First-principles data

| Compound | Symmetry | Theory | Result |
|---|---|---|---|
| In₂C | No. 164 | DFT-r2SCAN | density ρ 7.52 g/cc; signed distance to the hull of all other phases (positive above) 775 meV per atom; cohesive energy per atom 3.36 eV atom⁻¹; D(E_F) 0.30 per eV per atom |
| Ni₂Rh₂O₅ | No. 12 | r²SCAN+U | density ρ 7.04 g/cc; signed distance to the hull of all other phases (positive above) 93 meV per atom |
| Mn₂AuS₃ | No. 72 | DFT-r2SCAN | density ρ 5.16 g/cc; cohesive energy per atom 3.78 eV atom⁻¹ |
| MoSe | Pnma | r²SCAN+rVV10 | density ρ 8.78 g/cc; signed distance to the hull of all other phases (positive above) 395 meV per atom; cohesive energy per atom 4.52 eV atom⁻¹; D(E_F) 0.68 per eV per atom |
| Rb₃Ni₂Cl₉ | No. 13 | DFT-r2SCAN | density ρ 3.08 g/cc; cohesive energy per atom 3.10 eV atom⁻¹ |
| Hg₃AsS₄Cl | No. 186 | r²SCAN+rVV10 | density ρ 6.43 g/cc; signed distance to the hull of all other phases (positive above) 7 meV per atom; cohesive energy per atom 2.44 eV atom⁻¹ |
| In2B3 | Fm-3 | DFT-r2SCAN | density ρ 4.74 g/cc; signed distance to the hull of all other phases (positive above) 408 meV per atom; cohesive energy per atom 4.27 eV atom⁻¹; D(E_F) 0.14 per eV per atom |
| Cu₂O(O₂) | No. 15 | r²SCAN+U | density ρ 5.82 g/cc; signed distance to the hull of all other phases (positive above) 135 meV per atom |